Simulation summary

| Crystal | Symmetry | Case | Method | Remark | Result |
|---|---|---|---|---|---|
| pristine (010) facet of Pnma NiSi (smallest lattice constant b) | - | surface Ni atom (bonded to 4 Si, and to C of the adsorbate; level with the adsorbate-free surface's top heavy atom) beside reacted EtCOOH (split into C3H5O (on Ni and Si) and OH (on Si)), coverage 0.89 per nm² | r2SCAN ΔSCF on r2SCAN+rVV10 geometries | its lab check passed, but had no case like this; the thin slab distorts; the surface is metastable, as it has a lower form; other products may be lower | XPS chemical shift of Ni 2p3/2 from the substrate component -0.75 eV; initial-state contribution to the Ni 2p3/2 core-level shift relative to the substrate peak -0.75 eV; final-state contribution to the Ni 2p3/2 core-level shift relative to the substrate peak 0.00 eV |
| the reaction Al(C2H5)3Cl* + Ti(CH3)Cl2* → Al(C2H5)2Cl* + Ti(C2H5)(CH3)Cl2* on Al-terminated γ-TiAl(110) | - | - | harmonic transition-state theory on RPBE//rev-vdW-DF2 | may include the slab's own magnetism | log10 of the forward rate constant in s⁻¹ at 200 °C, per site at unit coverages 3.2; log10 of the forward rate constant in s⁻¹ at 300 °C, per site at unit coverages 4.6; log10 of the forward rate constant in s⁻¹ at 400 °C, per site at unit coverages 5.6 |
| HfO2 | Pca21 | Ti on Hf's site, net spin 1 μB at charge -1 and 2 μB at charge -2 | r2SCAN | such energies were too low in their lab check | vertical excitation energy from the defect level to the CBM, initial charge state -2 1.37 eV; vertical emission energy for radiative capture of a hole by the defect in charge state -2 3.56 eV |
| solid W(C4H6F3O)4O (C4H6F3O has SMILES CC(C)([O-])C(F)(F)F) | - | molecular crystal, space group C2/c, 2 formula units per primitive cell | r2SCAN+rVV10//rev-vdW-DF2 | the same calculation in rev-vdW-DF2 missed its lab check on differences between like compounds | static energy of sublimation ΔE_sub, phonons and molecular vibrations excluded 143.5 kJ mol⁻¹; solid-to-gas enthalpy change at 298 K 139.4 kJ mol⁻¹ |
| the reaction Ru(cyclo[CCHCHCHCH])(C2H5)(CO)2* → Ru(C2H5)(CO)2* + cyclo[CCHCHCHCH]* on Ru(0001) | - | - | RPBE//rev-vdW-DF2 | a ligand is bound by another atom than usual | activation energy from the adsorbed reactant 1.13 eV |
| Au₂Y | No. 139 | r2SCAN structure | HSE06 + Boltzmann transport with a constant mean free path | the same calculation in r2SCAN missed its lab check; the mean Hall coefficient's sign depends on the scattering that is assumed | low-field ordinary Hall constant at 295 K for a field applied along the a direction (positive if hole-like) -1.45 ×10⁻¹⁰ m³/C; low-field ordinary R_H (295 K, H ∥ c) 3.21 ×10⁻¹⁰ m³/C; ordinary Hall effect (OHE) coefficient averaged over orientations at 295 K (weak field, negative for electrons) 0.105 ×10⁻¹⁰ m³/C |
| interstitial N at the coincidence interface of B20 CoSi(001) with TiN(001) | - | most stable site, one solute atom per 0.77 nm², matched at 4:9 surface cells, rotated by 0°, TiN strained by -2.4% and -2.4% | r2SCAN | an idealized interface, with no sites tried inside the TiN; the host has moments that may be an artifact; the interface was relaxed in a higher electronic state | closest N-Si separation at the solute atom 1.76 Å; closest N-Co separation at the solute atom 1.91 Å; closest N-Ti separation at the solute atom 1.95 Å; q_Bader of the N solute -2.00 e; Voronoi volume V_V of solute N 9.4 Å3 |
| alpha-quartz silicon dioxide | - | mercury at the silicon position (HgSi), in its lowest form at each charge | HSE06 | the supercell may bias an open shell's anisotropy; not checked against measurements | ε(-1/-2) − E_VBM at ΔV/V = -1.5% (hydrostatic) 3.776 eV; ε(-1/-2) − E_VBM at ΔV/V = +1.5% (hydrostatic) 3.757 eV; thermodynamic transition level ε(-1/-2) relative to the valence band maximum under -2% biaxial strain in the (001) plane 3.758 eV; thermodynamic transition level (-1/-2) relative to the valence band maximum, uniaxial stress along [100] giving -1% strain, energetically preferred orientation 3.751 eV; thermodynamic transition level (-1/-2) relative to the valence band maximum, uniaxial stress along [100] giving +1% strain, energetically preferred orientation 3.740 eV |
| substitutional P at the Ti site 1.3 Å below the Al-terminated Al₃Ti(110) surface | - | P relaxes off the site | r2SCAN+rVV10 on rescaled rev-vdW-DF2 geometries | the same calculation in rev-vdW-DF2 missed its lab check on pure metals | E_form(P_Ti) with respect to PH₃(g) − 3/2 H₂(g) and solid Ti 2.00 eV; solute segregation energy (zero at the corresponding site 4.0 Å deep, negative where this site is more stable) 0.17 eV |
| Si(100)-(2×1), with one Cl on each dimer atom, after replacing 6.8 Cl per nm² by F | - | removal of one surface atom as SiF2(g), 1.18 nm² cell | RPBE//r2SCAN+rVV10 | not checked against measurements; an upper bound | removal energy of the most easily removed site found, with surface species providing any ligands 3.71 eV |
| N_O in a-InGaZnO₄ | - | at an O site originally bonded to Ga at 1.82 Å, Zn at 2.01 Å, In at 2.11 Å, Fermi level at the conduction band minimum, against ½N2 and ½O2 | HSE06 | a learned potential made the glass; not checked against measurements, and a related check on crystals missed; a single hole may be bound too weakly; one site in one model | E_form, charge state 0 4.68 eV |
| TaC (tantalum monocarbide) | No. 225 | tungsten atoms randomly occupying tantalum lattice sites, 12.0 per 100 lattice sites, or 24% of the Ta sites | PBEsol | - | density 14.9 g/cm³; volume change relative to the perfect crystal with the same number of lattice sites (uncertainty at least 0.5 percentage points) -1.5 % |
| TaI₅ on the Al-terminated (110) surface of Al₃Ta | - | - | r2SCAN+rVV10//rev-vdW-DF2 | the same calculation in rev-vdW-DF2 missed its lab check on binding energies; some starts fell apart, so it may be short-lived | adsorption Gibbs free energy ΔG_ads(T, p) at T = 200 °C and p = 10 Pa, harmonic approximation -1.46 eV; adsorption Gibbs free energy ΔG_ads(T, p) at T = 300 °C and p = 10 Pa, harmonic approximation -1.18 eV; adsorption Gibbs free energy ΔG_ads(T, p) at T = 400 °C and p = 10 Pa, harmonic approximation -0.90 eV |
| amorphous oxide of In and Zn in the atomic ratio 1:1 | - | H on metal at an O vacancy holding one H (charge -1; with two electrons trapped on metals) | r2SCAN | such values missed their lab check, which had only other elements; a learned potential made the glass; most sites may ionize in a larger cell; some sites aren't minima in HSE06; most sites are probably less stable than at charge +1 | absolute ²H quadrupole coupling constant C_Q, averaged over 5 sites 0.056 MHz; minimum magnitude of the ²H quadrupolar coupling constant C_Q over 5 sites 0.039 MHz; ²H quadrupole coupling e²qQ/h (C_Q), largest magnitude among 5 sites 0.073 MHz; 1σ scatter of absolute ²H C_Q values over 5 sites 0.015 MHz |
| gas-phase dissociative electron attachment e⁻ + Al(vinyl)Cl2 → AlCl2⁻ + C2H3 | - | - | ωB97M-V//ωB97X-D3(BJ) | not checked against measurements | thermochemical threshold E_th(0 K) 1.58 eV |
| substitutional B on the Ta site in amorphous Ta₃₆Si₁₄N₅₀ | - | mean over sites | RPBE on r2SCAN geometries | not checked against measurements; a learned potential made the glass; only 1 site gave a value; sites were chosen for an easy hop of the host's atom | energy barrier for hopping into an adjacent Ta vacancy 0.62 eV |
| TiSi₂ (titanium disilicide) | No. 70 | N bound to the Si vacancy, N next to 1 Si and 3 Ti | r2SCAN+rVV10 on rescaled r2SCAN geometries | not checked against measurements | vacancy trapping energy of interstitial nitrogen neglecting zero-point energy (positive when trapping is favorable) 1.18 eV; vacancy trap binding energy for the nitrogen interstitial (attraction positive, r2SCAN ZPVE included) 1.21 eV |
| HCO on the Si-terminated (111) surface of CoSi₂ | - | - | RPBE//rev-vdW-DF2 | the same calculation in rev-vdW-DF2 missed its lab check | formation energy referenced to gas-phase CH₄, H₂O and H₂ 2.00 eV |
| amorphous InGaZnO_x (In/Ga/Zn molar ratio 3/1/1) | - | O atom (bonded to 3 In at 2.07 to 2.08 Å), defect-free, quenched sample 2 | r2SCAN | such values missed their lab check; a learned potential made the glass | C_Q (e²qQ/h) of ¹⁷O 5.04 MHz; EFG asymmetry parameter η 0.13 |
| a-HfO₂ between two W(110) contacts (6.2 extra O/nm²) | - | W atom (bonded to 3 O at 2.06 to 2.27 Å and 5 W at 2.65 to 3.13 Å; in the electrode's outer plane) in a stack | r2SCAN | one small model of the interface; the stack has a lower, rebuilt form | Bader partial charge q of tungsten (ground state) 0.66 e |
| bare cubic TaN(100), distorted | - | surface Ta atom (bonded to 5 N, and to C of the adsorbate; 0.5 Å below the adsorbate-free surface's top heavy atom) beside reacted acetic acid (split into C2H3O (on Ta) and OH (on Ta)), coverage 0.65 per nm² | RPBE ΔSCF on r2SCAN+rVV10 geometries | its lab check passed, but had no case like this; the thin slab distorts; the surface is metastable, as it has a lower form; the slab is probably too thin, so it may be 0.4 eV off; other products may be lower | XPS chemical shift of Ta 4f7/2 from the substrate component -0.61 eV |
| aqueous conversion of [Sb(C2H3O2)(OH)2(H2O)] (square pyramidal, singlet, ligand bound by 2 carboxyl O) to [Sb(C2H3O2)(OH)2] (trigonal pyramidal, singlet, ligand bound by 1 carboxyl O) | - | balanced by liquid water; ligand, in any protonation state: acetate | ωB97M-V/SMD//B3LYP-D4 with 12 explicit outer waters and a learned potential's vibrations | not checked against measurements; unsure by about 10 kJ/mol | Gibbs energy change under standard-state conditions at 25 °C 10.0 kJ mol⁻¹ |
| the gas-phase dissociation AsOF3 → AsF3 + O | - | - | r2SCAN-D4//ωB97X-D3(BJ) | not checked against measurements | 0 K bond dissociation energy 2.86 eV |
| amorphous oxide of In and Ga in the atomic ratio 1:1 | - | In atom (neighbours O at 2.05, 2.09, 2.12 and 2.17 Å; nearest metal Ga at 3.00 Å; 2.14 Å from the defect) with the most spin in its sphere at an O vacancy (charge +1; the missing O was bonded to 3 In and 1 Ga; nearest metals Ga at 2.1 Å, In at 2.1 Å, In at 2.3 Å, In at 2.5 Å and Ga at 3.3 Å) | HSE06 on r2SCAN geometries | not checked against measurements; a learned potential made the glass; this method's Ga and In couplings were 30 to 70% too small in two measured radicals; the isotropic part lacks core polarization; this form is never the stable one in HSE06 | ¹¹⁵In Fermi contact hyperfine coupling 2349 MHz; ¹¹⁵In HFCC (smallest-magnitude principal component) 2270 MHz; intermediate-magnitude principal value of the ¹¹⁵In hyperfine tensor 2275 MHz; principal ¹¹⁵In hyperfine coupling constant of greatest magnitude 2502 MHz |
| Ir (iridium) | No. 225 | freestanding 0.77 nm thick membrane with (100) surface orientation, made, 4 atomic layers, with 6.7 H atoms/nm² adsorbed in an ordered layer on the top face, 300 K, current along [001] | PBEsol on rescaled r2SCAN geometries | not checked against measurements | ballistic conductance per unit width G/W 17.6 G₀/nm; ballistic conductance per unit cross-sectional area 1.78 ×10¹⁵ S/m²; area-normalized ballistic conductance relative to bulk 0.866; conductivity relative to bulk at the same constant relaxation time 0.541; ballistic conductance ratio G/G_clean (same crystallographic direction) 0.795 |
| Ti–O bond cleavage in Ti(OH)₃-OTi(OH)₃ (a cluster model of TiO₂) by HCl in aqueous solution | - | 3 further explicit waters, etchant at 1 mol/L, its parts already together, a path on which the metal first binds the new group | ωB97M-V/SMD//B3LYP-D4 | this method missed its lab check; includes the metal's uptake of water; the metal may hold too few waters; forms with a further bridge, which can be much lower, were left out | ΔE_el(separated reactants → product complex) -48.3 kJ mol⁻¹ |
| C | Fd-3m | slip by 1/2[1-10] on (111), in the shuffle set, under 2% compressive biaxial strain in the plane | PBEsol on r2SCAN geometries | not checked against measurements | unstable stacking fault energy γ_usf with relaxation only normal to the slip plane 9854 mJ/m² |
| gas-phase dissociative ionization e⁻ + BMe(NMe3) → BMe + NMe3⁺ + 2 e⁻ | - | - | ωB97M-V//ωB97X-D3(BJ) | not checked against measurements | thermochemical threshold E_th(0 K) 8.22 eV |
| LuNi | No. 62 | r2SCAN structure, axes b < c < a | r2SCAN+SOC | - | ballistic conductance per unit area across the (001) plane 0.367 ×10¹⁵ S/m²; ballistic conductance per unit area across the (100) plane 0.524 ×10¹⁵ S/m²; ballistic conductance per unit area across the (010) plane 0.616 ×10¹⁵ S/m²; ballistic conductance per unit area across the (110) plane 0.628 ×10¹⁵ S/m²; ballistic conductance per unit area across the (101) plane 0.439 ×10¹⁵ S/m²; ballistic conductance per unit area across the (011) plane 0.533 ×10¹⁵ S/m² |
| peroxide-type STH defect (q = +2) in a-InGaZnO (In/Ga/Zn = 5/1/6) | - | on atoms within a few Å of an O site at the top of the valence band, originally bonded to Zn at 1.96 Å, Zn at 1.98 Å, Zn at 2.00 Å, In at 2.15 Å | DD-PBE0 | a learned potential made the glass; not checked against measurements, and a related check on crystals missed; a single hole may be bound too weakly; one site in one model; includes a lasting rearrangement of the glass; a lower form of another sort isn't counted | effective two-electron correlation energy (U_eff) -1.24 eV |
| amorphous oxide of In and Ga in the atomic ratio 2:1 | - | In atom (bonded to 6 O at 2.07 to 2.25 Å), defect-free, quenched sample 2 | HSE06 on r2SCAN geometries | such values missed their lab check, which had only other elements; a learned potential made the glass | indium-115 quadrupolar coupling C_Q -257 MHz |
| wurtzite GaN | P63mc | Cu on Ga's site, net spin 2 μB at charge 0 and 1 μB at charge -1 | DD-r2SCAN | - | configuration coordinate displacement ΔQ for the 0/-1 transition 1.19 amu^½ Å; largest single-atom relaxation between charge states 0 and -1 0.09 Å |